First-principles data

| compound | space group | method | result |
|---|---|---|---|
| RbPb₂F₇ | Cmmm, #65 | r²SCAN | interband imaginary permittivity ε″ at 3 eV 0.14; interband imaginary permittivity ε″ at 5 eV 1.7 |
| Ho2InGe2 | P4/mbm | r²SCAN | interband imaginary permittivity ε″ at 3 eV 21; interband imaginary permittivity ε″ at 5 eV 8.0 |
| LaRhPtGa₂ | P4/nmm, #129 | r²SCAN | interband imaginary permittivity ε″ at 3 eV 9.9; interband imaginary permittivity ε″ at 5 eV 7.0 |
| ZrCu₈In₃ | R3m, #160 | r²SCAN | interband imaginary permittivity ε″ at 0.5 eV 69; interband imaginary permittivity ε″ at 0.75 eV 65; interband imaginary permittivity ε″ at 1 eV 77; interband imaginary permittivity ε″ at 1.25 eV 64; interband imaginary permittivity ε″ at 1.5 eV 45; interband imaginary permittivity ε″ at 2 eV 24 |
| LuNiGa | Pnma | r²SCAN | interband imaginary permittivity ε″ at 3 eV 12; interband imaginary permittivity ε″ at 5 eV 7.7 |
| BaSrCaFeO₆ | F-43m, #216 | r²SCAN+U | interband imaginary permittivity ε″ at 0.5 eV 4.2; interband imaginary permittivity ε″ at 0.75 eV 3.4; interband imaginary permittivity ε″ at 1 eV 1.1; interband imaginary permittivity ε″ at 1.25 eV 0.75; interband imaginary permittivity ε″ at 1.5 eV 0.21; interband imaginary permittivity ε″ at 2 eV 0.04 |
| HgCd₂ | I4/mmm, #139 | r²SCAN | interband imaginary permittivity ε″ at 0.5 eV 39; interband imaginary permittivity ε″ at 0.75 eV 37; interband imaginary permittivity ε″ at 1 eV 24; interband imaginary permittivity ε″ at 1.25 eV 40; interband imaginary permittivity ε″ at 1.5 eV 38; interband imaginary permittivity ε″ at 2 eV 21 |
| MgIn₄SnSe₈ | R3m, #160 | r²SCAN+rVV10 | interband imaginary permittivity ε″ at 0.5 eV 2.7; interband imaginary permittivity ε″ at 0.75 eV 1.3; interband imaginary permittivity ε″ at 1 eV 1.5; interband imaginary permittivity ε″ at 1.25 eV 2.5; interband imaginary permittivity ε″ at 1.5 eV 1.1; interband imaginary permittivity ε″ at 2 eV 1.8 |
| Y2Pt3AuSn4 | P-4m2 | r²SCAN | interband imaginary permittivity ε″ at 3 eV 12; interband imaginary permittivity ε″ at 5 eV 6.7 |
| LaPdAl₆ | P4/mmm, #123 | r²SCAN | interband imaginary permittivity ε″ at 0.5 eV 46; interband imaginary permittivity ε″ at 0.75 eV 36; interband imaginary permittivity ε″ at 1 eV 34; interband imaginary permittivity ε″ at 1.25 eV 32; interband imaginary permittivity ε″ at 1.5 eV 29; interband imaginary permittivity ε″ at 2 eV 26 |
| Nb₄AlC₂As | P-6m2, #187 | r²SCAN | interband imaginary permittivity ε″ at 3 eV 18; interband imaginary permittivity ε″ at 5 eV 9.3 |
| Mg₃In₂Sn₃ | C2, #5 | r²SCAN | interband imaginary permittivity ε″ at 3 eV 9.2; interband imaginary permittivity ε″ at 5 eV 1.9 |
| Nb₄W₃Mo₄ | C2/m, #12 | r²SCAN | interband imaginary permittivity ε″ at 3 eV 20; interband imaginary permittivity ε″ at 5 eV 24 |
| Y₃GeTe₂ | C2/c, #15 | r²SCAN+rVV10 | interband imaginary permittivity ε″ at 0.5 eV 3.9; interband imaginary permittivity ε″ at 0.75 eV 3.4; interband imaginary permittivity ε″ at 1 eV 2.8; interband imaginary permittivity ε″ at 1.25 eV 2.1; interband imaginary permittivity ε″ at 1.5 eV 6.6; interband imaginary permittivity ε″ at 2 eV 7.6 |
| Gd6FeBi2 | P-62m | r²SCAN+rVV10 | interband imaginary permittivity ε″ at 0.5 eV 22; interband imaginary permittivity ε″ at 0.75 eV 21; interband imaginary permittivity ε″ at 1 eV 25; interband imaginary permittivity ε″ at 1.25 eV 21; interband imaginary permittivity ε″ at 1.5 eV 18; interband imaginary permittivity ε″ at 2 eV 13 |
| AuGe2Se2 | C2/m | r²SCAN+rVV10 | interband imaginary permittivity ε″ at 0.5 eV 9.3; interband imaginary permittivity ε″ at 0.75 eV 10; interband imaginary permittivity ε″ at 1 eV 11; interband imaginary permittivity ε″ at 1.25 eV 7.9; interband imaginary permittivity ε″ at 1.5 eV 7.4; interband imaginary permittivity ε″ at 2 eV 16 |
| Ba₂Pd₂Ga | R-3m, #166 | r²SCAN+rVV10 | interband imaginary permittivity ε″ at 3 eV 7.0; interband imaginary permittivity ε″ at 5 eV 3.6 |
| Mg₂In₂Bi | P-1, #2 | r²SCAN+rVV10 | interband imaginary permittivity ε″ at 0.5 eV 71; interband imaginary permittivity ε″ at 0.75 eV 68; interband imaginary permittivity ε″ at 1 eV 63; interband imaginary permittivity ε″ at 1.25 eV 48; interband imaginary permittivity ε″ at 1.5 eV 42; interband imaginary permittivity ε″ at 2 eV 27 |
| YRhPdSi₂ | I-4m2, #119 | r²SCAN | interband imaginary permittivity ε″ at 0.5 eV 60; interband imaginary permittivity ε″ at 0.75 eV 47; interband imaginary permittivity ε″ at 1 eV 33; interband imaginary permittivity ε″ at 1.25 eV 29; interband imaginary permittivity ε″ at 1.5 eV 24; interband imaginary permittivity ε″ at 2 eV 13 |
| hcp Ni | P63/mmc | r²SCAN | interband imaginary permittivity ε″ at 3 eV 11; interband imaginary permittivity ε″ at 5 eV 3.6 |
| Sr₂Pd₃PtSi₄ | P-4m2, #115 | r²SCAN | interband imaginary permittivity ε″ at 0.5 eV 51; interband imaginary permittivity ε″ at 0.75 eV 51; interband imaginary permittivity ε″ at 1 eV 38; interband imaginary permittivity ε″ at 1.25 eV 26; interband imaginary permittivity ε″ at 1.5 eV 19; interband imaginary permittivity ε″ at 2 eV 9.4 |
| Th₂Cu₄GaSi₃ | P-4m2, #115 | r²SCAN | interband imaginary permittivity ε″ at 0.5 eV 55; interband imaginary permittivity ε″ at 0.75 eV 33; interband imaginary permittivity ε″ at 1 eV 28; interband imaginary permittivity ε″ at 1.25 eV 25; interband imaginary permittivity ε″ at 1.5 eV 21; interband imaginary permittivity ε″ at 2 eV 23 |
| Cr₂MnZn | P4mm, #99 | r²SCAN | interband imaginary permittivity ε″ at 3 eV 22; interband imaginary permittivity ε″ at 5 eV 9.1 |
| ZrRuAl | Pnma, #62 | r²SCAN | interband imaginary permittivity ε″ at 3 eV 17; interband imaginary permittivity ε″ at 5 eV 8.6 |